Calculated properties

| formula | system | theory | remark | result |
|---|---|---|---|---|
| near-interface regular Ga–O bond, a-HfO₂ on a-InGa₃Zn₂O₈ | 1.6 Å into the amorphous InGa3Zn2O8 from interface 2, total charge 0, reaction: among the atoms of Ga-O + H2, a step that breaks Ga-O, In-O, In-O, Hf-O, Hf-H and H-H and forms In-H, O-Hf and O-H | r2SCAN | one path at one site in one model; a more direct path may be much lower; the reactants have a lower arrangement; not checked against measurements | forward barrier 1.18 eV |
| a Si dangling bond (backed by three O) near the interface of SiO2 on Si(001) under 1.5% biaxial tension | 3.6 Å into the amorphous SiO2 from interface 2, total charge 0, reaction: Si• + H2 → Si-H + H | r2SCAN | one path at one site in one model; the same calculation in HSE06 missed its lab check | forward barrier 0.47 eV; reverse barrier 0.07 eV; reaction energy (final less initial state) 0.40 eV |
| an O vacancy near the interface of HfO2/SiO2 on Si0.75Ge0.25(001) strained to Si | 2.6 Å into the amorphous SiO2 from interface 1, the upper (001) face of Si0.75Ge0.25 against SiO2, total charge +1, reaction: among the atoms of Si-H-Si, a step that breaks Si-H and forms O-H | HSE06 | one path at one site in one model; a more direct path may be much lower; not checked against measurements | forward barrier 2.52 eV; reverse barrier 1.37 eV |
| a-HfO₂/a-InGaZnO₄ interface with a nearby oxygen vacancy | 1.1 Å into the amorphous HfO2 from interface 1, total charge +2, reaction: H in the O vacancy + H on a nearby anion → the vacancy + H2 | r2SCAN | one path at one site in one model; not checked against measurements | forward barrier 0.58 eV; reverse barrier 0.07 eV; reaction energy (final less initial state) 0.51 eV |
| near-interface trivalent germanium (two Ge back bonds, one O back bond), GeO₂ on Ge(001) | 0.9 Å into the Ge from interface 1, total charge 0, reaction: Ge-H + HF → Ge-F + H2 | HISS | one path at one site in one model; not checked against measurements | forward barrier 1.95 eV; reverse barrier 1.90 eV; reaction energy (final less initial state) 0.05 eV |
| As dangling bond with two Ga and one Al back bonds near the interface between Al₂O₃ and As-terminated GaAs(001) | 1.0 Å into the GaAs from interface 2, the lower As-terminated (001) face of GaAs against Al2O3, total charge 0, reaction: As-H → bare As + H in a nearby bond | r2SCAN | one path at one site in one model; the bonds that change differ from those named; not checked against measurements | forward barrier 1.59 eV |
| near-interface regular In–O bond, a-Al₂O₃ on a-InGaZnO₄ | 3.3 Å into the amorphous InGaZnO4 from interface 2, total charge 0, reaction: In-O + NH3 → In-NH2 + H-O | r2SCAN | one path at one site in one model; not checked against measurements | forward barrier 0.98 eV; reverse barrier 0.49 eV; reaction energy (final less initial state) 0.49 eV |
| a Si dangling bond (backed by three O) near the interface of SiO2 on Si0.75Ge0.25(110) strained to Si | 4.3 Å into the amorphous SiO2 from interface 2, total charge 0, reaction: Si• + H2 → Si-H + H | r2SCAN | one path at one site in one model; the reactants have a lower arrangement; the same calculation in HSE06 missed its lab check | forward barrier 0.22 eV |
| a regular O atom near the interface of amorphous Al2O3 on amorphous InGaZn4O7 | 1.9 Å into the amorphous Al2O3 from interface 1, total charge +1, reaction: O-H → H on another O, sought towards the channel's middle | HSE06 | one path at one site in one model; not checked against measurements | forward barrier 1.60 eV |
| a Si dangling bond (backed by three N) near the interface of Si3N4 on the polar faces of GaN | 5.1 Å into the amorphous Si3N4 from interface 2, the N face, (000-1), of GaN against Si3N4, total charge 0, reaction: Si• + HF → Si-F + H | r2SCAN+rVV10 | one path at one site in one model; the start was held apart, and is no minimum; a higher saddle may be missing; more than one step, with one saddle converged; the path dips below its start; not checked against measurements | forward barrier 0.18 eV |
| Si_2O≡Si dangling bond near the interface in Si(001)/SiO₂/HfO₂ | 0.5 Å into the Si from interface 4, the lower (001) face of Si against SiO2, total charge 0, reaction: among the atoms of Si-H + HF, a step that breaks Si-H, O-H and Hf-F and forms Si-F, Hf-H and H-H | HSE06 | one path at one site in one model; a more direct path may be much lower; the start differs between HSE06 and r2SCAN; not checked against measurements | forward barrier 3.09 eV |
| N vacancy near the interface of a SiO₂ layer on the polar faces of GaN | 1.3 Å into the GaN from interface 1, the Ga face, (0001), of GaN against SiO2, total charge +2, reaction: H in the N vacancy → the vacancy + H on a nearby anion | HSE06 | one path at one site in one model; not checked against measurements | forward barrier 1.33 eV; reverse barrier 1.84 eV; reaction energy (final less initial state) -0.51 eV |
| near-interface C dangling bond backed by three Si, SiO₂ on the polar faces of 4H-SiC, model 3 | 0.8 Å into the 4H-SiC from interface 2, the C face, (000-1), of 4H-SiC against SiO2, total charge 0, reaction: C• + H2 → C-H + H | RPBE | one path at one site in one model; the same calculation in HSE06 missed its lab check | forward barrier 0.62 eV; reverse barrier 0.40 eV; reaction energy (final less initial state) 0.22 eV |
| a-HfO₂/a-Al₂O₃ interface with a nearby oxygen vacancy | 1.9 Å into the amorphous Al2O3 from interface 1, total charge +2, reaction: H in the O vacancy + H on a nearby anion → the vacancy + H2 | r2SCAN | one path at one site in one model; not checked against measurements | forward barrier 0.44 eV; reverse barrier 0.11 eV; reaction energy (final less initial state) 0.34 eV |
| near-interface Ge dangling bond with three Ge back-bonds at Al₂O₃/Ge(001) | 0.6 Å into the Ge from interface 2, the lower (001) face of Ge against Al2O3, total charge 0, reaction: Ge• + H2 → Ge-H + H | HISS | one path at one site in one model; the released atom ends up bonded, not free; an end point may not be fully relaxed; not checked against measurements | forward barrier 1.37 eV |
| a-Al₂O₃/a-In₃GaZn₂O₈ interface with a nearby oxygen vacancy | 5.1 Å into the amorphous Al2O3 from interface 2, total charge +1, reaction: H in the O vacancy → the vacancy + H on a nearby anion | HISS | one path at one site in one model; not checked against measurements | forward barrier 2.49 eV; reverse barrier 0.85 eV; reaction energy (final less initial state) 1.64 eV |
| N vacancy near the interface of a SiO₂ layer on the polar faces of Al₀.₂₅Ga₀.₇₅N | 1.3 Å into the Al0.25Ga0.75N from interface 1, the metal face, (0001), of Al0.25Ga0.75N against SiO2, total charge +2, reaction: H in the N vacancy → the vacancy + H on a nearby anion | HSE06 | one path at one site in one model; may include a change elsewhere in the stack; not checked against measurements | forward barrier 1.47 eV; reverse barrier 2.18 eV; reaction energy (final less initial state) -0.72 eV |
| near-interface regular Ga–O bond, a-Al₂O₃ on a-InGa₃Zn₂O₈ | 1.3 Å into the amorphous Al2O3 from interface 1, total charge 0, reaction: among the atoms of Ga-O + H2, a step that breaks H-H and forms O-H and Al-H | r2SCAN | one path at one site in one model; a more direct path may be much lower; a higher saddle may be missing; not checked against measurements | forward barrier 1.51 eV; reverse barrier 0.57 eV |
| an O vacancy near the interface of Al2O3 on 4H-SiC(0001) | 0.8 Å into the amorphous Al2O3 from interface 1, the Si face, (0001), of 4H-SiC against Al2O3, total charge 0, reaction: the O vacancy + H2 → 2 H on its cations | RPBE | one path at one site in one model; not checked against measurements | forward barrier 1.11 eV; reverse barrier 1.33 eV; reaction energy (final less initial state) -0.21 eV |
| an O vacancy near the interface of monoclinic HfO2(001) on amorphous SiO2 | 2.2 Å into the amorphous SiO2 from interface 1, total charge 0, reaction: Si-Si + H2O → Si-OH + H-Si | r2SCAN+rVV10 | one path at one site in one model; a route with other bond changes is lower; an end point may not be fully relaxed; may include a change elsewhere in the stack; not checked against measurements | forward barrier 1.51 eV; reverse barrier 2.58 eV |
| ordinary oxygen site in the vicinity of the interface of amorphous HfO₂ on amorphous In₂O₃ | 5.5 Å into the amorphous HfO2 from interface 2, total charge +1, reaction: O-H → H on another O, sought towards the channel's middle | HSE06 | one path at one site in one model; the reactants have a lower arrangement; not checked against measurements | forward barrier 0.31 eV; reaction energy (final less initial state) 0.18 eV |
| a-Al₂O₃/a-SiO₂ interface with a nearby oxygen vacancy | 1.2 Å into the amorphous Al2O3 from interface 1, total charge +1, reaction: H in the O vacancy → the vacancy + H on a nearby anion | HSE06 | one path at one site in one model; an end point may not be fully relaxed; not checked against measurements | forward barrier 2.36 eV; reverse barrier 0.86 eV; reaction energy (final less initial state) 1.50 eV |
| O vacancy near the interface of amorphous Al₂O₃ on bixbyite In₂O₃(001) | 4.7 Å into the bixbyite In2O3 from interface 1, total charge +2, reaction: H in the O vacancy + H on a nearby anion → the vacancy + H2 | r2SCAN | one path at one site in one model; the H2 is bound to the site; not checked against measurements | forward barrier 0.85 eV |
| ordinary oxygen site in the vicinity of the interface of amorphous HfO₂ on amorphous InGaZn₄O₇ | 4.0 Å into the amorphous InGaZn4O7 from interface 2, total charge +1, reaction: O-H → H on another O, sought towards the channel's middle | HISS | one path at one site in one model; not checked against measurements | forward barrier 0.37 eV; reverse barrier 0.24 eV; reaction energy (final less initial state) 0.12 eV |